DFT results

| crystal | case | method | remark | ¹⁷O NMR quadrupolar coupling parameter C_Q [MHz] |
|---|---|---|---|---|
| amorphous InGaZnO4 of low density (5.53 g/cm³) | O atom (bonded to 3 Ga; 2.60 Å from the defect) at interstitial H (charge -1; as a hydroxyl; nearest metals Zn at 2.5 Å, Ga at 2.6 Å, In at 2.7 Å, Zn at 2.8 Å and Ga at 3.0 Å) | LAK on r2SCAN geometries | such values missed their lab check; a learned potential made the glass; the structure isn't a minimum in HSE06; metals trap two of the electrons, and in HSE06 such forms are almost never as stable as charge +1; includes a lasting rearrangement of the glass | 4.24 |